Simulation summary

Task: estimate the r2SCAN meta-GGA result for a Ga atom (bonded to 4 O; 2.80 Å from the defect) at interstitial H (charge -1; as a hydroxyl; nearest metals In at 2.6 Å, In at 2.6 Å, In at 2.7 Å, Ga at 2.8 Å and In at 2.8 Å) in amorphous In-Ga-Zn oxide (In:Ga:Zn = 2:2:1) (remark: not checked against measurements; a learned potential made the glass; it may ionize in a larger cell; metals trap two of the electrons, and in HSE06 such forms are almost never as stable as charge +1; without the cell's charged background, about 0.2 eV higher per unit of positive charge; with the core hole its sign may differ).
Answer: initial-state contribution to the Ga 1s binding energy shift from the average over Ga atoms in the defect-free film 0.29 eV and initial-state Ga 1s core-level binding energy shift relative to the same atom in the defect-free structure -0.17 eV

Task: estimate the scalar-relativistic r²SCAN result for the Ne + Y system (two neutral atoms in free space) (for the lowest-energy unrestricted determinant found).
Answer: spin-squared expectation value ⟨S²⟩ at 1.1 Å 0.79, spin-squared expectation value ⟨S²⟩ at 1.2 Å 0.77, spin-squared expectation value ⟨S²⟩ at 1.3 Å 0.77, spin-squared expectation value ⟨S²⟩ at 1.4 Å 0.77, spin-squared expectation value ⟨S²⟩ at 1.5 Å 0.78 and spin-squared expectation value ⟨S²⟩ at 1.6 Å 0.79

Q: What does DD-r²SCAN give for a vacancy of N in wurtzite GaN (space group P63mc) (net spin 0 μB at charge +1 and 1 μB at charge 0)?
A: The (0/+) donor level above the valence band is 3.30 eV and the (0/+) donor level below the conduction band is 0.39 eV.

Task: estimate the one-shot HSE06 on r²SCAN+rVV10 orbitals and geometries result for a free-standing (110) film of 12 cation layers cut from polar orthorhombic (Pca21) HfO2 (polar axis c, bare) (remark: not checked against measurements; the k-mesh can miss a band edge).
Answer: electron affinity (EA) based on the bulk conduction band edge, averaged over the top and bottom surfaces 0.74 eV